Simulation summary

Task: estimate the a learned potential, quasi-harmonic to first order, on a structure that the potential relaxed and DFT didn't result for corundum-type Mg4Nb2O9.
Answer: mean linear thermal expansivity at room temperature calculated with a machine-learned force field (MLFF) 8.3 ×10⁻⁶ K⁻¹, MLIP-predicted mean CLTE, 300 K to 1000 K 10.1 ×10⁻⁶ K⁻¹, thermodynamic Grüneisen parameter at room temperature computed with a machine-learned interatomic potential 1.38, MLIP-predicted isochoric thermal pressure coefficient at room temperature 3.92 MPa/K, a-axis CTE at room temperature (MLIP) 7.7 ×10⁻⁶ K⁻¹ and b-axis CTE at room temperature (ML potential) 7.7 ×10⁻⁶ K⁻¹

Q: What does a learned potential, quasi-harmonic to first order, on a structure that the potential relaxed and DFT didn't give for Ag4HgGe2S7 (space group Cc)?
A: The mean linear thermal expansivity at room temperature calculated with a machine-learned force field (MLFF) is 8.9 ×10⁻⁶ K⁻¹, the MLIP-predicted mean CLTE, 300 K to 1000 K is 9.6 ×10⁻⁶ K⁻¹, the thermodynamic Grüneisen parameter at room temperature computed with a machine-learned interatomic potential is 0.81 and the MLIP-predicted isochoric thermal pressure coefficient at room temperature is 1.38 MPa/K.